Computed values

## Ga6P2As3Sb (space group P-4m2, tetragonal), (001) in-plane biaxial strain of +3%, no out-of-plane cell relaxation
HSE06 hybrid DFT results
frequency of the lowest Γ-point optical mode (negative values denote imaginary frequencies): 53.15 cm⁻¹

## YScZn6 (space group P4/mmm, tetragonal)
DFT-LDA results
density of electronic states g(E) within roughly 0.2 eV on either side of the Fermi level: 0.296 states/eV per atom